Simulation summary

According to optB86b-vdW on r2SCAN geometries, Bi on Mo's site in MoN in Pnma (rich limits set by the pure elements or spontaneous vacancies, ignoring other compounds) (remark: not checked against measurements; the perfect host can distort, which makes this less sure) has a dissolution energy of Bi from bulk Bi (Mo-rich) of 5.90 eV and a dissolution energy of Bi from bulk Bi (N-rich) of 4.83 eV.

According to RPBE on r2SCAN geometries, Bi on Si's site in TiSi2 in Fddd (rich limits set by the pure elements or spontaneous vacancies, ignoring other compounds) (remark: not checked against measurements) has a dissolution energy of Bi from bulk Bi (Ti-rich) of 1.64 eV and a dissolution energy of Bi from bulk Bi (Si-rich) of 2.42 eV.